Simulation summary

* glassy InGaZnO4, O atom (bonded to 1 In, 1 Ga and 1 Zn; 3.65 Å from the defect) at interstitial H (charge -1; as H on metal; nearest metals Ga at 1.7 Å, Zn at 1.7 Å, Zn at 2.8 Å, Ga at 3.1 Å and Zn at 3.2 Å): LAK on r²SCAN geometries (remark: such values missed their lab check; a learned potential made the glass; usually not the lowest form at this charge; the sign means little, as η is near 1) ¹⁷O quadrupolar coupling constant C_Q -4.30 MHz